## ordered CuTe0.5Se0.5 (P-6m2)
DFT-PBEsol results
density of states within about 0.2 eV of the Fermi level: 0.580 states/eV per atom

## CaPd2As2, (100) surface slab, slab thickness of about 9 Å, surface indexed in the ordered cell
DFT-PBEsol results
remark: doubtful
density of states within about 0.2 eV of the Fermi level: 0.444 states/eV per atom

## ordered Ta0.6Nb0.4C (0 1 0) (Immm), 8.9 Å thick film
DFT-PBE results
density of states within about 0.2 eV of the Fermi level: 0.310 states/eV per atom

## AuInTe2 (P3m1)
DFT-PBE results
density of states within about 0.2 eV of the Fermi level: 0.226 states/eV per atom

## hcp germanium (0001), 10.0 Å thick film
DFT-r2SCAN results
density of states within about 0.2 eV of the Fermi level: 0.351 states/eV per atom

## C11b niobium disilicide (0 0 1), 8.2 Å thick film
DFT-r2SCAN results
density of states within about 0.2 eV of the Fermi level: 0.341 states/eV per atom

## Ta2Nb2Mo2C3 (0 0 1) (C2/m), 7.0 Å thick film
DFT-PBEsol results
density of states within about 0.2 eV of the Fermi level: 0.818 states/eV per atom

## FePdNi (Imm2), (010) surface, 3.5 Å film
DFT (LDA) results
density of states within about 0.2 eV of the Fermi level: 1.421 states/eV per atom
spin polarisation near the Fermi level: -77.70 %
largest spin moment on one atom: 2.950 μB

## B2 ScRu (1 1 0) (Pm-3m), 9.1 Å thick film
PW91 results
density of states within about 0.2 eV of the Fermi level: 0.997 states/eV per atom

## Pt2Mo-type VNi2 (Immm)
DFT-PBE results
density of states within about 0.2 eV of the Fermi level: 0.846 states/eV per atom
mean Fermi velocity: 3.522 10⁵ m/s

## orthorhombic copper germanium selenide (1 0 0) (Imm2), 7.9 Å thick film
DFT-r2SCAN results
density of states within about 0.2 eV of the Fermi level: 0.110 states/eV per atom

## indium, (100) surface slab, ~8 Å thick, outermost In replaced by Al
DFT-PBEsol results
remark: doubtful
density of states within about 0.2 eV of the Fermi level: 0.470 states/eV per atom

## NdLaTe6 (Amm2), two-dimensional crystal, thickness of 2 layers
PBE+D3(BJ) results
remark: doubtful
density of states within about 0.2 eV of the Fermi level: 0.430 states/eV per atom
spin polarisation near the Fermi level: 39.48 %

## AgCuAl (R3m)
DFT-PBE results
density of states within about 0.2 eV of the Fermi level: 0.309 states/eV per atom

## TiTaWMo (0 1 0) (Cmm2), 9.1 Å thick film
DFT (LDA) results
density of states within about 0.2 eV of the Fermi level: 1.125 states/eV per atom

## Ta2VC3 (0 0 1) (Immm), 9.3 Å thick film
DFT-PBE results
density of states within about 0.2 eV of the Fermi level: 0.543 states/eV per atom